Computed values

* NiPS (Pca21), neutral S vacancy, 24-atom cell: r²SCAN mean radial shift ⟨Δr⟩ of the defect's first neighbours (negative if inward) -0.004 Å, greatest distance moved by any host atom 0.252 Å
* Mn3TeO8 (C2/m), neutral V_O (site 1 of 3), 36-atom cell: r²SCAN (remark: not the ground state) mean radial shift ⟨Δr⟩ of the defect's first neighbours (negative if inward) 0.112 Å, greatest distance moved by any host atom 0.142 Å
* Ti3Ir2NiInAl2 (Amm2), neutral Ni_Ir, 27-atom cell: r²SCAN mean radial shift ⟨Δr⟩ of the defect's first neighbours (negative if inward) -0.020 Å, greatest distance moved by any host atom 0.089 Å
* Pt-Pd compound Pt2Pd5 (C2/m), neutral V_Pd (next to 9 Pd and 3 Pt), 28-atom cell: r²SCAN mean radial shift ⟨Δr⟩ of the defect's first neighbours (negative if inward) -0.050 Å, greatest distance moved by any host atom 0.088 Å
* TiTaSn4 (I4/mcm), neutral Sn-on-Ti antisite, 24-atom cell: r²SCAN mean radial shift ⟨Δr⟩ of the defect's first neighbours (negative if inward) 0.087 Å, greatest distance moved by any host atom 0.128 Å
* PtPd3Ni4Si8 (platinum palladium nickel silicide) (Pm), neutral V_Pd (site 1 of 3), 32-atom cell: r²SCAN mean radial shift ⟨Δr⟩ of the defect's first neighbours (negative if inward) -0.064 Å, greatest distance moved by any host atom 0.175 Å
* Ti3ZnCN (P-3m1), neutral Zn_Ti (next to 3 N), 48-atom cell: r²SCAN mean radial shift ⟨Δr⟩ of the defect's first neighbours (negative if inward) 0.052 Å, greatest distance moved by any host atom 0.186 Å
* InGaSTe (Pm), neutral Ga_In (next to 1 In and 3 S), 32-atom cell: PBEsol mean radial shift ⟨Δr⟩ of the defect's first neighbours (negative if inward) -0.147 Å, greatest distance moved by any host atom 0.200 Å
* copper(III) fluoride (P6322), neutral V_F, 24-atom cell: r²SCAN mean radial shift ⟨Δr⟩ of the defect's first neighbours (negative if inward) 0.108 Å, greatest distance moved by any host atom 0.216 Å
* Sn3Ge4Si5 (P1), neutral Si vacancy (next to 2 Ge, 1 Si and 1 Sn), 24-atom cell: r²SCAN mean radial shift ⟨Δr⟩ of the defect's first neighbours (negative if inward) -0.367 Å, greatest distance moved by any host atom 1.314 Å
* Bi3SbSeTe5 (Cm), neutral V_Bi (site 2 of 3), 30-atom cell: r2SCAN+D3(BJ) mean radial shift ⟨Δr⟩ of the defect's first neighbours (negative if inward) -0.037 Å, greatest distance moved by any host atom 0.285 Å
* Ti4Pd5Zn (P4/mmm), neutral Ti vacancy (site 2 of 2), 40-atom cell: r²SCAN mean radial shift ⟨Δr⟩ of the defect's first neighbours (negative if inward) -0.054 Å, greatest distance moved by any host atom 0.129 Å
* BaMg4GeSi2 (P4/mmm), neutral Mg_Si, 32-atom cell: r²SCAN mean radial shift ⟨Δr⟩ of the defect's first neighbours (negative if inward) 0.167 Å, greatest distance moved by any host atom 0.167 Å
* Hf-V-Ga compound HfV2Ga4 (I4/mmm), neutral v_Ga, 28-atom cell: r²SCAN mean radial shift ⟨Δr⟩ of the defect's first neighbours (negative if inward) -0.080 Å, greatest distance moved by any host atom 0.196 Å
* La5Ru2Au (Fmmm), neutral Au-on-Ru antisite, 32-atom cell: r²SCAN mean radial shift ⟨Δr⟩ of the defect's first neighbours (negative if inward) 0.120 Å, greatest distance moved by any host atom 0.201 Å
* Hg2Zn4STe5 (Cm), neutral Zn vacancy (site 4 of 4), 36-atom cell: r²SCAN (remark: doubtful: the result may have an error that comes from the set-up or the analysis) mean radial shift ⟨Δr⟩ of the defect's first neighbours (negative if inward) -0.061 Å
* Mg-Ir-Al compound Mg2IrAl3 (R-3m), neutral Mg_Al, 24-atom cell: r²SCAN mean radial shift ⟨Δr⟩ of the defect's first neighbours (negative if inward) 0.034 Å, greatest distance moved by any host atom 0.091 Å
* Pd-Ni-Sn compound PdNi2Sn4 (R-3m), neutral V_Sn (10-fold site), 28-atom cell: r²SCAN mean radial shift ⟨Δr⟩ of the defect's first neighbours (negative if inward) -0.053 Å, greatest distance moved by any host atom 0.233 Å
* NbGaF6 (niobium gallium fluoride) (P312), neutral V_F, 24-atom cell: PBEsol mean radial shift ⟨Δr⟩ of the defect's first neighbours (negative if inward) 0.300 Å, greatest distance moved by any host atom 1.022 Å
* Ti-Pt-Al compound Ti2PtAl3 (Cmmm), neutral V_Al (next to 4 Al, 4 Pt and 4 Ti), 36-atom cell: r²SCAN mean radial shift ⟨Δr⟩ of the defect's first neighbours (negative if inward) -0.039 Å, greatest distance moved by any host atom 0.125 Å
* Ga3AlAs2Sb2 (C2), neutral Ga-on-Al antisite, 32-atom cell: r²SCAN mean radial shift ⟨Δr⟩ of the defect's first neighbours (negative if inward) -0.004 Å, greatest distance moved by any host atom 0.006 Å
* Ga2Al4P3As3 (Pmm2), neutral Al vacancy (site 2 of 4), 24-atom cell: PBEsol mean radial shift ⟨Δr⟩ of the defect's first neighbours (negative if inward) -0.160 Å, greatest distance moved by any host atom 0.207 Å
* cubic perovskite ScRh3B, neutral V_Rh, 35-atom cell: r²SCAN mean radial shift ⟨Δr⟩ of the defect's first neighbours (negative if inward) -0.492 Å, greatest distance moved by any host atom 0.492 Å
* Ti2RuB2 (P4/mbm), neutral Ru-on-Ti antisite, 30-atom cell: r²SCAN mean radial shift ⟨Δr⟩ of the defect's first neighbours (negative if inward) -0.019 Å, greatest distance moved by any host atom 0.034 Å
* Pt-Pd-Ni compound PtPd2Ni5 (Pmm2), neutral V_Ni (site 4 of 5), 32-atom cell: r²SCAN mean radial shift ⟨Δr⟩ of the defect's first neighbours (negative if inward) -0.010 Å, greatest distance moved by any host atom 0.073 Å
* HfCo2P2 (hafnium cobalt phosphide) (P-3m1), neutral V_Hf, 30-atom cell: r²SCAN mean radial shift ⟨Δr⟩ of the defect's first neighbours (negative if inward) -0.034 Å, greatest distance moved by any host atom 0.034 Å
* CoTcCl6 (P-31m), neutral Cl vacancy, 24-atom cell: r2SCAN+rVV10 mean radial shift ⟨Δr⟩ of the defect's first neighbours (negative if inward) 0.235 Å, greatest distance moved by any host atom 0.308 Å
* MoCu3Te4 (molybdenum copper telluride) (P-43m), neutral V_Te, 32-atom cell: r²SCAN mean radial shift ⟨Δr⟩ of the defect's first neighbours (negative if inward) -0.280 Å, greatest distance moved by any host atom 0.354 Å
* Ga2B5N6As (Cm), neutral V_N (site 5 of 6), 42-atom cell: r²SCAN (remark: doubtful: the result may have an error that comes from the set-up or the analysis) mean radial shift ⟨Δr⟩ of the defect's first neighbours (negative if inward) 0.121 Å
* Sc-Au-In compound ScAuIn5 (P4/mmm), neutral V_In (12-fold site), 28-atom cell: r²SCAN mean radial shift ⟨Δr⟩ of the defect's first neighbours (negative if inward) -0.116 Å, greatest distance moved by any host atom 0.286 Å
* MgPb4Se5 (magnesium lead selenide) (C2/m), neutral Se_Pb (site 1 of 2), 30-atom cell: HSE06 mean radial shift ⟨Δr⟩ of the defect's first neighbours (negative if inward) -0.012 Å, greatest distance moved by any host atom 0.412 Å
* CrPd5P (chromium palladium phosphide) (P4/mmm), neutral V_Cr, 28-atom cell: PBEsol mean radial shift ⟨Δr⟩ of the defect's first neighbours (negative if inward) 0.002 Å, greatest distance moved by any host atom 0.008 Å